DFT results

transition-state theory on r2SCAN+rVV10 gives the reaction PH3(g) → PH2* + H* (dissociative adsorption) at neighbouring atoms of two dimers in one row (bare Ge and bare Ge) on clean Si(001)-2×1 (2.36 nm² cell) (remark: this method missed its lab check on barriers; a higher saddle may lie on the way; the adsorbed state is at another site; the path was followed in a higher electronic state) a log10 of the rate constant in s⁻¹ from the adsorbed state at 400 °C of 5.3, a log10 of the rate constant in s⁻¹ from the adsorbed state at 600 °C of 6.9, a log10 of the rate constant in s⁻¹ from the adsorbed state at 800 °C of 8.0 and a log10 of the rate constant in s⁻¹ from the adsorbed state at 1000 °C of 8.7. r2SCAN + T-matrix and Boltzmann transport predicts that interstitial F in BN [F-43m] (charge -1, no free-carrier scattering) (remark: this method missed its lab check on dopants that give free carriers; the defect's scattering is probably a little low) has a n_defect for a 10% reduction in κL at room temperature of 4.8e+18 cm⁻³ and a n_defect for a 50% reduction in κL at room temperature of 6.5e+19 cm⁻³. HSE06 on r2SCAN geometries predicts that an In atom (bonded to 6 O; 3.74 Å from the defect) at an O vacancy holding two H (charge 0; as two H on metals; the missing O was bonded to 2 In and 1 Zn; nearest metals In at 2.0 Å, Zn at 2.1 Å, In at 2.1 Å, Zn at 3.6 Å and Zn at 3.6 Å) in InGaZnO₄ in a low-density amorphous state at 5.53 g/cm³ (remark: such values missed their lab check, which had only other elements; a learned potential made the glass) has an indium-115 quadrupolar coupling C_Q of -187 MHz. r2SCAN + transition-state theory with r2SCAN vibrations predicts that Ti-Si divacancy in TiSi2 [Fddd] (with a the shortest axis and c the longest) (remark: this method missed its lab check on diffusion in compounds; a lower path may exist) has a log10(D_defect,a / cm² s⁻¹) at 300 °C of -16.5. transition-state theory on ωB97M-V//r2SCAN+rVV10 gives the reaction O-H* + (O)2AlMe* → (O)3Al* + CH4 (later ligand exchange; following O-H* + AlMe3 → O-AlMe2* + CH4 and then O-H* + O-AlMe2* → (O)2AlMe* + CH4; the grafted Al is bonded to two O and one OH of the surface) on amorphous SiO₂ with 4.1×10¹⁴ OH/cm² (1.45 nm² cell) (remark: r2SCAN+rVV10 missed its lab check on barriers; one patch of a glass that a learned potential made) a log10[k(100 °C)/s⁻¹] of -2.0, a log10[k(200 °C)/s⁻¹] of 1.1, a log10[k(300 °C)/s⁻¹] of 3.0 and a log10[k(400 °C)/s⁻¹] of 4.4. rev-vdW-DF2 predicts that an ordered monolayer of the thiol C7H8S (R-SH → RS* + ½ H2, R = benzyl) on bare Ru(0001) surface (3.97 molecules per nm², 2 per cell) (remark: this kind of calculation missed its lab check) has a d_SAM (top uncoated-surface atom to top adsorbate atom, excl. H) of 6.4 Å. HISS + one-dimensional multiphonon theory with HSE06 coupling gives a nitrogen vacancy (V_{N}) in beta-Si₃N₄ [P6₃/m, no. 176] (on the N site with 3 Si neighbours at a mean 1.74 Å, net spin 0 μB at charge -1 and 1 μB at charge -2, in a metastable form at charge -2) (remark: from an extrapolated curve; such values missed their lab check badly, and real capture can be far faster) a direct MPE electron capture cross section at room temperature (initial charge -1) of 7.1e-19 cm². scalar-relativistic r2SCAN predicts that a free pair of neutral argon and tellurium atoms (lowest electronic state found, spin-unrestricted) has a number of spin-up minus spin-down electrons with the atoms 3.25 Å apart of 2 and a number of spin-up minus spin-down electrons with the atoms 3.5 Å apart of 2.